Computed values

MgHfB₄ in P6/mmm; DFT (r2SCAN); calculated bandgap: 0.0 eV
RuSbAs in Pmn2₁; r²SCAN shifted to the HSE06 gap; refractive index extrapolated to infinite wavelength: 4.35; electronic contribution to the dielectric constant: 18.9; n at 589 nm: 4.76; birefringence in the long-wavelength limit: 0.702; birefringence at 589 nm: 0.623; photon energy at which the direct absorption coefficient reaches 1 μm⁻¹: 1.20 eV
Rb₃BiCd₂O₆ in C2/m; DFT (r2SCAN); me*: 0.40 m₀
KAg₂ZrF₈ in P1̄; DFT (r2SCAN); magnetic moment per atom: 0.0 Bohr magnetons per atom
Zr₄AgAuC₂ in Amm2; DFT (r2SCAN); partial DOS of Zr 4d states at EF per eV and Zr atom: 0.89; partial DOS of Ag 4d states at EF per eV and Ag atom: 0.052; partial DOS of Au 5d states at EF per eV and Au atom: 0.088; partial DOS of C 2p states at EF per eV and C atom: 0.12
CuPdSbSe₃ in P2₁2₁2₁; DFT (r2SCAN); Cu 3d electron count per atom (filled states): 9.7; occupied Cu 3d band center relative to the valence band maximum: -2.03 eV; Pd 4d electron count per atom (filled states): 9.0; occupied Pd 4d band center relative to the valence band maximum: -2.83 eV; Sb 5s electron count per atom (filled states): 1.9; occupied Sb 5s band center relative to the valence band maximum: -8.77 eV
Mg4Te3Se in R3m; r²SCAN+rVV10; C11: 63.2 GPa; C12: 31.0 GPa; C13: 27.5 GPa; C33: 68.9 GPa; C44: 11.8 GPa; C14: 5.5 GPa
rhombohedral potassium niobate; DFT (r2SCAN); C11: 235 GPa; C12: 87.7 GPa; C13: 61.7 GPa; C33: 230 GPa; C44: 30.5 GPa; C14: -35.3 GPa
Hf₂GeAs in P4/mmm; DFT (r2SCAN); average partial charge on hafnium by Bader partitioning: 1.69 e; average partial charge on germanium by Bader partitioning: -1.67 e; average partial charge on arsenic by Bader partitioning: -1.70 e
Y₃Pd₃Ag₂ in P6₃/mcm; DFT (r2SCAN); partial DOS of Y 4d states at EF per eV and Y atom: 1.02; partial DOS of Pd 4d states at EF per eV and Pd atom: 0.14; partial DOS of Ag 4d states at EF per eV and Ag atom: 0.086
C₆H₆CeNO₈S in P1̄; hybrid DFT (HSE06); calculated Eg^dir: 2.82 eV
Sc₂RhAs₂ in P6₃/mmc; DFT (r2SCAN); partial DOS of Sc 3d states at EF per eV and Sc atom: 0.28; partial DOS of Rh 4d states at EF per eV and Rh atom: 0.27; partial DOS of As 4s states at EF per eV and As atom: 0.005; partial DOS of As 4p states at EF per eV and As atom: 0.18
Na₃MnTi₂Te₆ in C2/m; r²SCAN+rVV10; Te 5p electron count per atom (filled states): 4.8; occupied Te 5p band center relative to the valence band maximum: -2.79 eV
Ge₂SbO₆ in C2/c; DFT (r2SCAN); imaginary part of the interband dielectric function at 0.5 eV: 2.9; imaginary part of the interband dielectric function at 0.75 eV: 2.0; imaginary part of the interband dielectric function at 1 eV: 2.5; imaginary part of the interband dielectric function at 1.25 eV: 1.9; imaginary part of the interband dielectric function at 1.5 eV: 0.51; imaginary part of the interband dielectric function at 2 eV: 0.02
TaNb₂Mo₅ in I4/mmm; DFT (r2SCAN); atomic volume: 16 Å^3/atom
Ag₃Zn₃Ga₂ in C2/m; DFT (r2SCAN); plasma frequency ωp: 7.64 eV; √⟨v_F²⟩: 11.8 ×10⁵ m/s; bulk resistivity × electron mean free path: 10.3 ×10⁻¹⁶ Ω m²; ωp,min: 7.33 eV; ħω_p (max): 7.86 eV; electrical resistivity times electron mean free path (ρ·λ) for transport along the best axis: 9.65 ×10⁻¹⁶ Ω m²
Sr2ZnGa2 in C2/m; DFT (r2SCAN); compression modulus: 38 GPa
RbCu2HfCl8 in P-1; r²SCAN+rVV10; dNN(Cu–Cl): 2.21 Å; dNN(Hf–Cl): 2.41 Å; dNN(Rb–Cl): 3.25 Å
LaNi₂PtB in Imma; DFT (r2SCAN); calculated electronic band gap Eg with SOC included: 0.00 eV
Ba₅SrAu₅ in C2/m; DFT (r2SCAN); partial DOS of Ba 5d states at EF per eV and Ba atom: 0.75; partial DOS of Sr 4d states at EF per eV and Sr atom: 0.43; partial DOS of Au 5d states at EF per eV and Au atom: 0.021
TiTaAuC in R3m; DFT (r2SCAN); electronic density of states at the Fermi level N(EF): 0.25 per eV per atom
MgGa₁₂Al₆ in R3̄; DFT (r2SCAN); partial DOS of Ga 4s states at EF per eV and Ga atom: 0.12; partial DOS of Ga 4p states at EF per eV and Ga atom: 0.26; partial DOS of Al 3p states at EF per eV and Al atom: 0.22
Pd₂PtAu in R3m; DFT (r2SCAN); magnetic moment per atom: 0.2 Bohr magnetons per atom
YAuO2 in R-3m; DFT (r2SCAN); calculated bandgap: 3.0 eV
La₅Si₂As₂ in Cmce; r²SCAN+rVV10; electric field gradient Vzz at Si: 3.05 ×10²¹ V/m²; Si quadrupolar asymmetry parameter ηQ: 0.09; electric field gradient Vzz at As: 3.11 ×10²¹ V/m²; As quadrupolar asymmetry parameter ηQ: 1; magnitude of the As quadrupole coupling constant: 23.4 MHz; highest nuclear quadrupole resonance frequency of arsenic: 13.5 MHz
Sr₂Mg₂As₃ in C2/m; r²SCAN+SOC; bandgap (r2SCAN, SOC included): 0.70 eV
CaAu₇In₂Si₂ in C2/m; DFT (r2SCAN); ΔEf: -0.2 eV/atom
HfTi₄Ir in C2/m; DFT (r2SCAN); average Bader volume of Hf: 17.9 Å³; average Bader volume of Ti: 13.9 Å³; average Bader volume of Ir: 29.3 Å³
IrPdGe₂ in P2₁/m; DFT (r2SCAN); partial DOS of Ir 5d states at EF per eV and Ir atom: 0.23; partial DOS of Pd 4d states at EF per eV and Pd atom: 0.15; partial DOS of Ge 4s states at EF per eV and Ge atom: 0.034; partial DOS of Ge 4p states at EF per eV and Ge atom: 0.17
Hf₂MnCo₆ in Fmmm; DFT (r2SCAN); C11: 322 GPa; C12: 92.1 GPa; C13: 107 GPa; C22: 284 GPa; C23: 108 GPa; C33: 318 GPa
Sc₄CoRh₃ in P4/mmm; DFT (r2SCAN); electronic density of states at the Fermi level N(EF): 0.29 per eV per atom
K₃NdHo₂S₆ in C2/m; r²SCAN+rVV10 shifted to the HSE06 gap (remark: 4f levels left out); photon energy at which the direct absorption coefficient reaches 1 μm⁻¹: 3.81 eV; calculated onset–gap separation (E_onset − E_gap): 0.62 eV; photon energy at which the direct absorption coefficient reaches 10 μm⁻¹: 3.93 eV; α_direct at λ = 589 nm: 0.00 per μm; ideal solar cell efficiency η (thickness L = 0.5 μm, direct absorption): 0.3 %